Simulation summary

The reaction CH3* + H* → CH4(g) (recombinative desorption) at two bonded surface atoms (Ga-CH3 and N-H) on otherwise adsorbate-free GaN(10-10) surface (surface cell area 1.32 nm²) was studied in r2SCAN+rVV10, where its Bader net atomic charge on the reacting Ga atom, transition state equals 1.65 e, its Bader net atomic charge on the reacting N atom, transition state equals -1.62 e, its Bader net atomic charge on the reacting H atom, transition state equals 0.35 e and its Bader net atomic charge on the reacting C atom, transition state equals -0.47 e.

Within r2SCAN+rVV10, the etch step *Ga + *OH + HF(g) + H2O(g) → *Ga-F + H2O(g) + H2O(g) (HF turning OH into H2O, with H2O as the proton's relay) on GaAs(110), with one OH on each top Ga and one H on each top As (surface unit cell of 1.35 nm²) (remark: the surface is metastable, as it has a lower form) is found to have a QTAIM charge of the reacting Ga atom in the transition state of 1.26 e and a QTAIM charge of the reacting F atom in the transition state of -0.79 e.